Simulation summary

r2SCAN+rVV10 gives charge-compensated Al/Ce co-doped polar orthorhombic HfO2 (Pca2_1) with Al on 12.5% and Ce on 6.25% of cation sites and vacancies on 3.12% of O sites (fully relaxed, single Hf26Al4Ce2O62 SQS) an effective CN of Al of 5.2, an average bond length lav of Al of 1.915 Å, an effective CN of Hf of 6.4, an average bond length lav of Hf of 2.118 Å, an effective CN of Ce of 6.6 and an average bond length lav of Ce of 2.271 Å. r2SCAN+rVV10 gives the band of the skeletal bend at S bonded to C and three Co (mixed with the Co-S stretch of S bonded to C and three Co; skeletal bend at Co bonded to 9 Co and S; one mode per cell) at the reacting site after the step EtSH → SEt* + H* (EtSH dissociates at a bond to H) on clean (0001) surface of cobalt (slab model with a cell area of 0.8 nm²) (remark: such values missed their lab check in r2SCAN+rVV10; the product may have lower forms) an ω_harm of 379 cm-1 and an ω_harm (D in place of H) of 355 cm-1. r2SCAN+rVV10 gives one copper atom on free-standing graphene with a double vacancy whose 4 edge atoms are replaced by nitrogen (adsorption minimum, periodically repeated 70-atom sheet) a WF, atom side of 4.18 eV. harmonic transition-state theory on r2SCAN+rVV10//rev-vdW-DF2 predicts that the reaction Rh(acac)(CO)2* → Rh(acac)(CO)* + CO* on Al/Rh-terminated RhAl(110) (acac: acetylacetonate) (remark: the same calculation in rev-vdW-DF2 missed its lab check on barriers) has a decadic logarithm of the forward rate coefficient in s⁻¹ at 200 °C of 8.2, a decadic logarithm of the forward rate coefficient in s⁻¹ at 300 °C of 9.2, a decadic logarithm of the forward rate coefficient in s⁻¹ at 400 °C of 10.0, a lg(k_rev/s⁻¹) at 300 °C, site-normalised, unit coverages of 1.5 and a common logarithm of the reaction probability per molecule striking the surface from the gas at 300 °C of 0.0. rev-vdW-DF2 gives Ru(cyclo[CCHCHCHCH]) adsorbed on Al-terminated RuAl(100) a shortest Ru–Al bond length between adsorbate and surface of 2.42 Å, a nearest-neighbour distance from adsorbate Ru to surface Ru of 2.89 Å, a shortest C–Al bond length between adsorbate and surface of 2.02 Å, a r_max(Ru–C), adsorbate-internal bonds of 2.26 Å and a longest intra-adsorbate C-C bond length of 1.46 Å. DD-PBE0 gives interstitial O in amorphous In-Ga oxide (In:Ga = 1:1) (at a site where it rests at charge 0 as a peroxide ion, with O bonded to Ga at 1.91 Å, In at 2.34 Å, and O bonded to In at 2.13 Å, In at 2.28 Å, Fermi level at the conduction band minimum, against ½O2) (remark: a learned potential made the glass; not checked against measurements, and a related check on crystals missed; a single hole may be bound too weakly; one site in one model; includes a lasting rearrangement of the glass) a charged-state formation energy (q = -1) of -0.35 eV. scalar-relativistic LDA gives an isolated pair of neutral N and Bi atoms (lowest electronic state found, head-on collision, by centre-of-mass energy) (remark: not checked against measurements) a classical turning point at 1000 eV of 0.4907 Å and a classical turning point at 3000 eV of 0.327 Å. r2SCAN with HSE06 band edges + a polaron self-interaction correction gives an Y-on-Al substitution (Y(Al)) in corundum (Al2O3) (at the chemical-potential limit giving the lowest formation energy, Δμ(Y) = -1.83 eV, Δμ(Al) = -0.02 eV (elemental references)) (remark: not checked against measurements) a ΔEf(q = +1) with the Fermi energy at the VBM of 1.76 eV. PBE0-D3(BJ)/SMD//B3LYP-D4 gives the oxidation of the Si–Sn bond in the SiGeSn cluster model SiF3-SnH3 by H2O2 in aqueous solution (multistep oxidation in 1 M etchant with 3 extra explicit solvent waters) (remark: this method missed its lab check; the change with temperature is unreliable) a per-bond log10 TST rate (rate in s⁻¹) for 1 M etchant at T = 80 °C of 1.1. RPBE + transition-state theory with a kT/h prefactor predicts that a Si dangling bond (backed by three Si, a centre of the Pb family) near the interface of Si(001)/Si4O5N2 interface (0.9 Å into the Si from interface 1, total charge 0, reaction: Si• + H2 → Si-H + H) (remark: one path at one site in one model; the released atom ends up bonded, not free; the same calculation in HSE06 missed its lab check) has a zero-point-corrected log10 of the reverse reaction rate in s⁻¹ at 125 °C of 10.9 and a zero-point-corrected log10 of the reverse reaction rate in s⁻¹ at 400 °C of 11.9. r2SCAN+rVV10 gives the reaction SiH2Cl2(g) → SiH2Cl* + Cl* (dissociative adsorption) at neighbouring atoms of two dimers in one row (bare Si and bare Si) on H/Si(001)-(2×1), H-covered everywhere but the reaction site (2.36 nm² simulation cell) a Si-Si bond length of the newly formed bond in the product of 2.35 Å and a new Cl-Si bond length in the product of 2.09 Å. optB88-vdW//r2SCAN+rVV10 gives the reaction O-H* + benzaldehyde → O-(benzaldehyde·H)* on amorphous HfO2 surface bearing 6.7 OH groups per nm² (1.19 nm² periodic slab model) (remark: not checked against measurements; one patch of a glass that a learned potential made) an energy of the adsorbed products relative to the separated reactants of -0.68 eV. optB88-vdW//rev-vdW-DF2 gives AlBr2I(a) → AlBrI(a) + Br(a) on the Al-terminated (110) face of Al3Ti (remark: the same calculation in rev-vdW-DF2 missed its lab check) a forward activation barrier from the adsorbed reactant of 0.10 eV and an ETS − E(gas-phase reactant) of -2.15 eV. rev-vdW-DF2//r2SCAN+rVV10 predicts that the etch step (*O)Si(CH3)3 + HF(g) → (*O)SiF(CH3)2 + CH4(g) (HF replacing CH3) on SiO2(101) (α-cristobalite) with a trimethylsilyl (TMS) coverage of 2.4 nm⁻², bound through O, and an OH coverage of 2.4 nm⁻² (in-plane supercell area: 1.63 nm2) (remark: not checked against measurements) has an adsorption energy before reaction (negative if bound) of -0.35 eV, an overall reaction energy, separated reactants to separated products of -1.69 eV, an E_rxn at the best site found, isolated reactants to isolated products of -1.96 eV and a reaction energy to the adsorbed products, referenced to the separated reactants, excluding desorption of -1.85 eV. harmonic transition-state theory on optB88-vdW//rev-vdW-DF2 predicts that the elementary step *MoI → *Mo + *I on the Si-terminated tetragonal MoSi2(112) surface (remark: the same calculation in rev-vdW-DF2 missed its lab check on barriers) has a decadic logarithm of the forward rate coefficient in s⁻¹ at 200 °C of 3.9, a decadic logarithm of the forward rate coefficient in s⁻¹ at 300 °C of 5.4, a decadic logarithm of the forward rate coefficient in s⁻¹ at 400 °C of 6.4 and a lg(k_rev/s⁻¹) at 300 °C, site-normalised, unit coverages of 11.7. r2SCAN on HSE06 geometries predicts that a vacancy of O next to a vacancy of Si in Si2N2O (Cmc21) (charge -1, spin 1/2, about C1 symmetry, nucleus: O with 2 Si at 1.61 to 1.63 Å, 2.79 Å from the atom with the most spin) (remark: in a test radical the isotropic part was over 25% off the all-electron value) has a ¹⁷O isotropic hyperfine coupling constant of 3.48 MHz and a ¹⁷O anisotropic hfi parameter (A∥ − a)/2 of -0.23 MHz. r2SCAN + defect scattering theory gives antisite Si on the Pt sublattice (Si(Pt)) in orthorhombic Pt1 Si1 (Pnma) (remark: not checked against measurements; the crystal distorts easily, so it may depend on the cell) an average residual resistivity per at.% over crystal directions, dilute limit of 47.9 μΩ cm per at.%. HSE06 predicts that an Au-on-Ga substitution (Au(Ga)) in wurtzite GaN (P63mc) (lowest-energy configuration for each charge state) (remark: not checked against measurements) has an ε(+1/0) − E_VBM at ΔV/V = -1.5% (hydrostatic) of 0.870 eV, an ε(+1/0) − E_VBM at ΔV/V = +1.5% (hydrostatic) of 0.876 eV, a CTL (+1/0) referenced to the valence band edge, +2% in-plane biaxial strain on (001) of 0.724 eV, an ε(+1/0) − E_VBM for the lowest-energy orientation under [100] uniaxial stress at -1% strain of 0.801 eV and an ε(+1/0) − E_VBM for the lowest-energy orientation under [100] uniaxial stress at +1% strain of 0.783 eV. PBE0-D3(BJ) predicts that the gas-phase reaction Al(iPr-amd)Cl2 → Al(CH3)Cl2 + CH3CH(CH3)NC(CH3)NCHCH3 (iPr-amd: N,N'-diisopropylacetamidinate) (remark: the same calculation in ωB97M-V missed its lab check on main-group barriers; the saddle lies below the separated products; a bond opens before this saddle, over an unknown barrier) has a one-step enthalpy of activation, 298 K of 246.8 kJ/mol and an activation entropy of an individual reaction step at 298 K and 1 bar of -24 J/(mol K). harmonic transition-state theory on optB88-vdW//rev-vdW-DF2 predicts that SiBr3Cl(a) → SiBr2Cl(a) + Br(a) on the Si-terminated (10-12) face of NbSi2 (remark: the same calculation in rev-vdW-DF2 missed its lab check on barriers) has a decadic logarithm of the forward rate coefficient in s⁻¹ at 200 °C of 9.3, a decadic logarithm of the forward rate coefficient in s⁻¹ at 300 °C of 9.9, a decadic logarithm of the forward rate coefficient in s⁻¹ at 400 °C of 10.3, a lg(k_rev/s⁻¹) at 300 °C, site-normalised, unit coverages of -2.2 and a common logarithm of the reaction probability per molecule striking the surface from the gas at 300 °C of -2.1. binary-encounter-Bethe (BEB) theory on Hartree-Fock orbitals with an ωB97M-V threshold gives gaseous MoMe5 (name: pentamethylmolybdenum) (remark: not checked against measurements; Hartree-Fock's electronic state may differ from DFT's) a total ionisation cross section σ_ion for 8 eV electrons of 0.0881 Å², a total ionisation cross section σ_ion for 10 eV electrons of 0.297 Å², a total ionisation cross section σ_ion for 12 eV electrons of 0.985 Å², a total ionisation cross section σ_ion for 15 eV electrons of 2.96 Å², a total ionisation cross section σ_ion for 20 eV electrons of 7.86 Å² and a total ionisation cross section σ_ion for 30 eV electrons of 14.5 Å². ωB97M-V/SMD//B3LYP-D4 with 12 explicit outer waters and a learned potential's vibrations predicts that the aqueous conversion of [Fe(C3H6NO3)(H2O)4]²⁺ (octahedral, sextet, ligand bound by 1 alcohol O and 1 carboxyl O, protonated at amine N) to [Fe(C3H7NO3)(OH)(H2O)4]²⁺ (octahedral, sextet, ligand bound by 1 carboxyl O, protonated at alcohol O and amine N) (balanced by liquid water; ligand, in any protonation state: L-serinate) (remark: not checked against measurements; unsure by about 10 kJ/mol) has a standard Gibbs energy change (ΔG°, 25 °C) of 17.0 kJ/mol. DD-r2SCAN predicts that an Al-on-Ge substitution (Al(Ge)) in rutile GeO2 (P42/mnm) (lowest-energy configuration for each charge state) (remark: not checked against measurements) has a relaxation volume of the defect with charge 0 of 1.0 Å3. r2SCAN gives near-interface trivalent silicon (two Si back bonds, one O back bond), HfO2/SiO2 bilayer on Si(001) (0.5 Å into the Si from interface 4, the lower (001) face of Si against SiO2, total charge 0, reaction: Si-H → bare Si + H on a nearby anion) (remark: one path at one site in one model; the same calculation in HSE06 missed its lab check) a forward activation energy of 2.64 eV.